DFT results

Ni2FeCl6 in P-31m, #162 was studied in GGA-PBE, where its volume equals 24.1 Å^3/atom.

TiNi6Al in P-6m2, #187 was studied in r²SCAN, where its mass density equals 7.91 g/cc, its E_hull (compound itself excluded from the hull) equals 59 meV atom⁻¹, its cohesive energy (E_coh) equals 4.92 eV atom⁻¹ and its DOS at EF equals 0.78 per eV per atom.

SrCaReC2 in Pnma was studied in r²SCAN, where its enthalpy of formation equals -0.09 eV atom⁻¹.

Fe3CoB2 in Fmm2 was studied in r²SCAN, where its maximum on-site magnetic moment equals 2.56 μB, its saturation magnetic polarisation Js equals 1.81 T, its spin polarization ratio at the Fermi energy (absolute value) equals 60 % and its energy advantage of parallel spin alignment over the best alternative arrangement equals 132 meV per magnetic atom.

Within r²SCAN, ThCo2B6 in Immm, #71 is found to have a maximum on-site magnetic moment of 0.51 μB, a saturation magnetic polarisation Js of 0.16 T, a spin polarization ratio at the Fermi energy (absolute value) of 3 % and an energy advantage of parallel spin alignment over the best alternative arrangement of 7 meV per magnetic atom.

LiIn5S4 in F-43m was studied in GGA-PBE, where its calculated direct band gap equals 2.02 eV.

CsInBr2 in C2/c, #15 was studied in r²SCAN, where its volume equals 42.3 Å^3/atom.

VW4S8Cl2 in P3m1 was studied in r²SCAN+rVV10, where its maximum on-site magnetic moment equals 2.14 μB and its energy advantage of parallel spin alignment over the best alternative arrangement equals -419 meV per magnetic atom.

Fe3Si2O6(OH)3 in P31m, #157 was studied in r²SCAN (remark: the magnetic order is undecided), where its total magnetic moment per atom equals 0.76 μB per atom.

Within HSE, IrPS in Pmn21, #31 is found to have a calculated direct band gap of 2.91 eV.

Within r²SCANh, RbAs3O4Cl2 in P1, #1 is found to have a calculated direct band gap of 4.79 eV, a mass density of 3.31 g/cc and an E_hull (compound itself excluded from the hull) of 40 meV atom⁻¹.

Within r²SCAN, Sr2NiCoN2 in P42/mnm, #136 is found to have a total magnetic moment per atom of 0.16 μB per atom.